Simulation summary

harmonic transition-state theory on optB88-vdW//rev-vdW-DF2 run on reaction Ru(CH3C(CH)CHC(CH2)CH3)(EtCp)* → Ru(EtCp)* + CH3C(CH)CHC(CH2)CH3* on Ru(0001) (remark: the same calculation in rev-vdW-DF2 missed its lab check on barriers; the barrier may be far too high, as the path may not begin at the reactant's lowest pose) finished: log10 k_fwd (s⁻¹) at 200 °C = 8.7, log10 k_fwd (s⁻¹) at 300 °C = 9.4, log10 k_fwd (s⁻¹) at 400 °C = 9.9, log10 kb (s⁻¹ per site, unit coverages) at 300 °C = 6.5
HISS run on beta-N₄Si₃ (P6₃/m), substitutional Ir on the Si site, net spin 0 μB at charge -3 and 1 μB at charge -4 (remark: a lower electronic state was found; an unsure charge correction; such values missed their lab check) finished: emission bandwidth at 0 K for hole capture by a center of charge -4 = 0.51 eV
r2SCAN run on NTa (P6̄m2), WC-type structure, under a constant hydrostatic pressure of 8 GPa, in tension along [0001], other stresses relaxed, stress and strain counted from the hydrostatic state finished: lateral strain normal to both the tensile axis and [21̄1̄0] at 15% elongation = -1.8 %
rev-vdW-DF2 run on the reaction SiH2Cl2* → SiHCl2* + H* on Si-terminated TiSi(210) (axes b < c < a) (remark: it probably has a faster way to split) finished: Si-H bond length in the transition state (breaking bond) = 1.85 Å, ν‡ (magnitude of the imaginary frequency, fixed slab) = 165 cm⁻¹, net Bader charge of the adsorbate at the transition state = -0.96 e, ΔE_ZPE‡ for the forward reaction = -0.06 eV
HSE06 on r2SCAN geometries run on InGaZnO₄ in the amorphous state, O atom (bonded to 2 In, 1 Ga and 1 Zn; 2.93 Å from the defect) at an O vacancy (charge 0; the missing O was bonded to 3 In and 1 Ga; nearest metals In at 1.5 Å, In at 2.1 Å, Ga at 2.5 Å, In at 2.8 Å and Ga at 3.5 Å) (remark: such values missed their lab check; a learned potential made the glass) finished: ¹⁷O C_Q = 4.71 MHz
optB88-vdW//rev-vdW-DF2 run on MoCp2(NH) adsorbed on Mo/N-terminated β-Mo2N(001) (remark: the same calculation in rev-vdW-DF2 missed its lab check; the program warned about an electronic state; some starts fell apart, so it may be short-lived) finished: ΔE_form (ref. Mo(s), CH₄(g), NH₃(g), H₂(g)) = 8.41 eV
a collision-limit estimate on ωB97M(2)//PBE0-D3(BJ) run on the gas-phase reaction GeCpMe3 → GeMe3 + Cp (remark: not checked against measurements) finished: upper bound on log10(k∞/s⁻¹) at 200 °C = -11.5, upper bound on log10(k∞/s⁻¹) at 300 °C = -6.0, upper bound on log10(k∞/s⁻¹) at 400 °C = -2.2
ωB97M-V//ωB97X-D3(BJ) run on gas-phase ligand exchange InCp + Al(CH3)3 → In(CH3) + Al(CH3)2Cp (remark: not checked against measurements; the saddle lies below the separated products; a lower saddle may exist) finished: enthalpy of the singlet transition state relative to the separated reactants at 298 K = 86.9 kJ mol⁻¹
LC-ωPBE-D3(BJ)/SMD//B3LYP-D4 with no outer waters run on displacement of one H₂O from [Ni(H₂O)₆]²⁺(aq) by H₂NSO₃⁻(aq) to form [Ni(H₂NSO₃)(H₂O)₅]⁺(aq), ligand, in any protonation state: sulfamate (remark: the same calculation in ωB97M-V/SMD missed its lab check; the method's mean absolute error on like measurements is 8.8 log units; a structure keeps a stray imaginary mode) finished: log₁₀ K_bind (25 °C) = 4.7
r2SCAN+rVV10 run on 180° polarization domain wall on (101̄0) in wurtzite-structure Zn₀.₉₁₇Cd₀.₀₈₃O, the zigzag inversion boundary IDB*, one random arrangement of 216 sites (remark: not checked against measurements) finished: γDW = 165 mJ/m², mean domain-wall motion barrier (rigid planar wall, one step) = 246 mJ/m²
LDA run on wurtzite GaN co-doped with Ca (33.3% of cation sites) and Nb (16.7% of cation sites), stress-free, one quasi-random Ga24Ca16Nb8N48 cell (remark: not checked against measurements; functionals disagree widely) finished: electromechanical coupling factor kt² = 16.2 %
TASK run on near-interfacial oxygen vacancy in the Si₂N₂O/Si(001) system, 2.3 Å into the amorphous Si2N2O from interface 2, at a site bonded to 2 Si (remark: one site in one model; shallow levels aren't counted) finished: most stable charge state over the full Si bandgap = 0.00 e
transition-state theory on r2SCAN+rVV10 run on amorphous SiO₂ with 4.1×10¹⁴ OH/cm², reaction O-H* + Ru(EtCp)2 → O-Ru(EtCp)* + EtCpH (Ru(EtCp)2 = bis(ethylcyclopentadienyl)ruthenium) at a full inhibitor layer of butyl(dimethylamino)dimethylsilane (bound by SiMe2(nBu)(NMe2) + H* → SiC6H15* + C2H7N; 2.1 per nm²), 1.45 nm² cell, gas at 10 Pa (remark: not checked against measurements; one patch of a glass that a learned potential made; the separated products may be too high; the slab has a lower form; with estimated vibrations) finished: activation energy from the local Arrhenius slope for gaseous product desorption at 250 °C = 0.82 eV, log10 of the product desorption prefactor in s⁻¹ (250 °C) = 17.7, log10(k_des/s⁻¹) of the gaseous product at 250 °C = 9.8
ωB97M-V//ωB97X-D3(BJ) run on gas-phase reaction Hf(CH3)2Cp2 + Si(NH2)4 → Hf(NHSi(NH2)3)(CH3)2Cp + CpH, second reactant: a molecular model of an amino group; surface modeled: silicon nitride (remark: not checked against measurements; another of the model's groups binds in the highest saddle, which may lie too low) finished: enthalpy of the singlet transition state relative to the separated reactants at 298 K = 97.9 kJ mol⁻¹
ωB97M-V//ωB97X-D3(BJ) run on gas-phase dissociative ionization e⁻ + PPhCl2 → PPhCl⁺ + Cl + 2 e⁻ (remark: not checked against measurements) finished: thermochemical onset at 0 K = 10.75 eV
HSE06 ΔSCF run on monoclinic HfO₂(001) film on an amorphous SiO₂ substrate, Si atom (bonded to 4 O at 1.57 to 1.83 Å; 3.2 Å from the defect's centre; 1.8 Å into the amorphous SiO2 from the interface) at an O vacancy (charge +2; 0.5 Å into the monoclinic HfO2 from the interface) in a stack (remark: atoms' shifts narrowly missed their lab check; one small model of the interface; atoms move off their sites; the frozen core made Si's shifts 12% too large in test molecules) finished: Si 2p BE shift vs. the same atom without the defect = 1.18 eV
RPBE run on surface monovacancy on fcc Rh(210), ideal cut (remark: not checked against measurements; this ideal face wouldn't be stable in equilibrium) finished: formation energy with respect to the bulk = 0.00 eV
PBEsol run on Co (P63/mmc), cleavage through a sheet of Ni on Co sites in the (0001) plane, 4.78 Ni per nm² or 1 per 4 primitive cells of the plane, neutral cell, cut between atomic planes 1.98 Å apart finished: cohesive stress at a rigid separation of 0.25 Å = 29.5 GPa, cohesive stress at a rigid separation of 0.45 Å = 35.7 GPa, cohesive stress at a rigid separation of 0.53 Å = 35.9 GPa, cohesive stress at a rigid separation of 0.65 Å = 35.2 GPa, cohesive stress at a rigid separation of 0.9 Å = 30.2 GPa, cohesive stress at a rigid separation of 1.4 Å = 17.8 GPa
harmonic transition-state theory on rev-vdW-DF2 run on loss of one H atom from adsorbed BH₃ to the Ni(111) surface, leaving BH₂* and H* (remark: this method missed its lab check on barriers) finished: log10 k_fwd (s⁻¹) at 200 °C = 11.6, log10 k_fwd (s⁻¹) at 300 °C = 11.9, log10 k_fwd (s⁻¹) at 400 °C = 12.2, log10 kb (s⁻¹ per site, unit coverages) at 300 °C = 10.5, log10 of the reactive sticking coefficient at 300 °C = 0.0
HSE06 on r2SCAN geometries run on rhombohedral InGaZnO₄ (R3m) with Ca substituting for 25% of the Zn (3.1×10²¹ dopants per cm³), crystal with Ga and Zn in separate layers, periodic array of neutral dopants, at the undoped r2SCAN lattice, no spin-orbit coupling (remark: not checked against measurements) finished: number of mobile carriers per dopant in the bands of the host = 0.00, calculated Eg (undoped host) = 2.996 eV, calculated doped-supercell band gap (filled to empty bands, sampled k-points) = 3.373 eV
harmonic transition-state theory on RPBE//rev-vdW-DF2 run on CO* → C* + O* on Al/Sc-terminated Al₃Sc(111) (remark: an adsorbed atom has sunk below the surface; no saddle, as the path falls straight to the products) finished: log10 kb (s⁻¹ per site, unit coverages) at 300 °C = -10.8
PBEsol + transition-state theory with r2SCAN vibrations run on Si₃Ti₅ (P6₃/mcm), Ti-site vacancy (remark: the same calculation in r2SCAN missed its lab check on diffusion in compounds) finished: log₁₀(Dd / cm² s⁻¹) of the defect itself at 300 °C, perpendicular to the c axis = -27.3
LAK on r2SCAN geometries run on amorphous Ga-Zn-O with Ga:Zn = 1:2, Ga atom (bonded to 4 O; 3.02 Å from the defect) at interstitial H (charge -1; as a hydroxyl; nearest metals Zn at 2.5 Å, Zn at 2.7 Å, Zn at 2.8 Å, Ga at 2.9 Å and Ga at 3.0 Å) (remark: such values missed their lab check; a learned potential made the glass; it may ionize in a larger cell; metals trap two of the electrons, and in HSE06 such forms are almost never as stable as charge +1) finished: quadrupole interaction constant C_Q of the ⁷¹Ga nucleus = 16.7 MHz
LDA on r2SCAN+rVV10 geometries run on freestanding Hf₀.₅Zr₀.₅O₂ membrane with (001) faces and 6 cation layers, derived from the polar oIII polymorph (Pca2_1), polar axis c, Hf and Zr in alternate planes, with 4 H2O taken up on each face per 26 Å² cell, faces named by its polarization as cut (remark: not checked against measurements; the film left that phase as it relaxed, and what it became depends on the search; some molecules are loosely bound and turn easily; sensitive to the arrangement of H) finished: E_vac(P+ face) − E_vac(P− face) = 0.01 eV
r2SCAN run on tetragonal (P42/nmc) ZrO2 with Ce on 6.25% of the cation sites, clamped to the polar phase's (111) plane at +2% biaxial strain, in its own lowest orientation, one quasi-random Zr30Ce2O64 cell (remark: the same calculation in r2SCAN+rVV10 missed its lab check; the tetragonal cell is distorted, and is tetragonal only on average; linear only in small fields) finished: orientationally averaged static dielectric constant, clamped cell = 64.9, out-of-plane static dielectric constant (constant strain, fourfold axis ~55° from the surface normal) = 50.9, lowest principal clamped static permittivity ε^S = 20.4, intermediate principal static dielectric constant at constant strain = 52.2, largest principal static εr at constant strain = 122.2
transition-state theory on r2SCAN+rVV10 run on (2×1) oxygen-covered Mo(110) surface at half-monolayer coverage in threefold sites, reaction WF6 → WF5* + F* (dissociative adsorption), 1.12 nm² cell (remark: this method missed its lab check on barriers; a structure isn't fully relaxed) finished: log10 of the surface reaction rate constant in s⁻¹, starting from the adsorbed state, at 100 °C = 11.2, log10 of the surface reaction rate constant in s⁻¹, starting from the adsorbed state, at 200 °C = 11.5, log10 of the surface reaction rate constant in s⁻¹, starting from the adsorbed state, at 300 °C = 11.7, log10 of the surface reaction rate constant in s⁻¹, starting from the adsorbed state, at 400 °C = 11.8
HSE06 run on 4H-CSi, complex of substitutional N on the C site and a Si-site vacancy, 4H polytype, charge -2, spin 1/2, on the hexagonal site of C and the quasi-cubic site of Si, about C1 symmetry, nucleus: C with 3 Si at 1.83 to 1.84 Å, with the most spin finished: smallest-magnitude principal component of the carbon-13 HFC tensor = 59.6 MHz, intermediate-magnitude principal value of the ¹³C hyperfine tensor = 59.7 MHz, ¹³C hyperfine principal value Azz (largest in magnitude) = 239 MHz, core-polarization contribution to the ¹³C isotropic hyperfine coupling constant = -68.1 MHz
HISS run on m-HfO₂, substitutional Re on the Hf site, net spin 0 μB at charge -3 and 1 μB at charge -4, in a metastable form at charge -3 (remark: one charge is never the lowest (negative U); a lower electronic state was found) finished: generalized coordinate change ΔQ, charge states -3/-4 = 2.48 amu^½ Å, maximum ionic displacement between the -3 and -4 charge states = 0.16 Å
HSE06 on r2SCAN+rVV10 geometries run on Cr on the Al site at the 180° domain boundary on the (112̄0) plane in wurtzite AlN, the armchair inversion boundary, charge 0, one defect per 107 Å² of wall, wall moving held flat (remark: not checked against measurements) finished: activation energy for the domain wall to step through the defect (easier direction) = 1.841 eV, energy barrier for the domain wall to step through the defect in the harder direction = 1.841 eV, overall barrier to wall passage through the defect, lower-barrier direction = 2.250 eV, Ea for domain-wall motion past the defect (overall, hard direction) = 2.278 eV, domain-wall motion barrier without the defect, for the same wall area = 2.017 eV
ωB97M-V//r2SCAN+rVV10 run on Si₀.₅Ge₀.₅(100)-(2×1) with its dimer atoms each bearing one H, etch step (*Ge)(*GeH)(*Si)SiH + HF(g) + HF(g) → (*Ge)(*GeH)(*Si)SiF + HF(g) + H2(g) (HF replacing H, with a second HF as the proton's relay), at a site where one Si atom starts bonded to H at 1.49, Si at 2.36, Ge at 2.40, Ge at 2.45 Å, 1.22 nm² cell (remark: not checked against measurements; one random arrangement of the alloy) finished: co-adsorption energy of both molecules before reaction (negative if bound) = -0.50 eV, net reaction energy including product desorption, relative to the separated reactants = -0.96 eV, ΔE from separated reactants to adsorbed products, prior to desorption = -1.39 eV, energy required to desorb both product molecules into the gas phase = 0.43 eV
B2GP-PLYP-D3(BJ)//ωB97X-D3(BJ) run on gas-phase EI fragmentation pathway MoOCl(OH) + e⁻ → MoO(OH) + Cl⁺ + 2e⁻ (remark: not checked against measurements) finished: thermochemical onset at 0 K = 17.24 eV
r2SCAN+rVV10 run on polar orthorhombic (Pca21) HfO2 with La on 3.12% of the cation sites, Sc on 3.12% of the cation sites and compensating vacancies on 1.56% of the O sites, stress-free, one quasi-random Hf30LaScO63 cell, uniform polarization reversal through the tetragonal structure (remark: this method missed its lab check; the tetragonal structure is distorted; real films switch at far lower fields) finished: intrinsic coercive field from max. dE/dP along the path, forward switching = 18.3 MV/cm, Ec,int from the path's maximum slope, backward direction = 13.8 MV/cm